| compound | system | method | remark | length of the shortest hafnium–oxygen bond [angstrom] | maximum bond distance r_max(Hf–O) [angstrom] | substrate–adsorbate bond distance d(Hf–F) [angstrom] |
|---|---|---|---|---|---|---|
| HfO2 (amorphous, 6.7 surface OH per nm²) | surface Hf atom (bonded to 6 O, and to F of the adsorbate; 3.3 Å below the adsorbate-free surface's top heavy atom) beside intact adsorbed SF4, coverage 0.84 per nm² | r²SCAN+rVV10 | one small patch, and a learned potential made the glass | 2.00 | 2.28 | 2.34 |